Calculated properties

Si at the Σ3 (112)[1-10] symmetric tilt grain boundary (coherent twin) in bcc W (substituting for W, 8.13 solute atoms per nm²) was studied in PBEsol with spin–orbit coupling + Landauer transport (remark: the same calculation in r2SCAN missed its lab check on pure metals' clean boundaries; the solute changed the boundary's structure; may not be converged), where its solute-induced increase in specific grain boundary resistance equals 0.96 fΩ m², its specific resistance equals 2.15 fΩ m², its mean reflection coefficient for electrons equals 62.7 % and its Landauer conductance per unit cross-sectional area equals 0.2921 ×10¹⁵ S/m².